{"formula": "Cr3BO6", "sg": "Pnma", "xc": "r²SCAN", "inverse absorption coefficient α⁻¹ at 30.4 nm from time-dependent density functional theory [nm]": 13.6, "inverse absorption coefficient α⁻¹ at 58.4 nm from time-dependent density functional theory [nm]": 6.4, "TDDFT reflectance at 30.4 nm [%]": 1.21, "TDDFT reflectance at 58.4 nm [%]": 12.1}
{"formula": "V5B6", "sg": "Cmmm", "case": "(101) facet", "xc": "r²SCAN", "specific surface energy [J/m²]": 3.36}